Calculated properties

With AM05, we obtain for MnMgTe$_{2}$ (Cm) (remark: doubtful) a mean electron mass of 2.01 m_e. With revPBE, we obtain for Al₂GaN₄Y (P3m1) (lattice fixed to that of InGaAl₂N₄) a mean electron mass of 0.26 m_e. With DFT-PBEsol, we obtain for anatase-type tin dioxide a mean electron mass of 0.21 m_e. In the lab, SnO2 (P42/mnm) shows an electron mass of 0.3 m_e (density-of-states). With DFT-PBE, we obtain for AlInCu$_{2}$Se$_{4}$ (P-3m1) a mean electron mass of 0.13 m_e.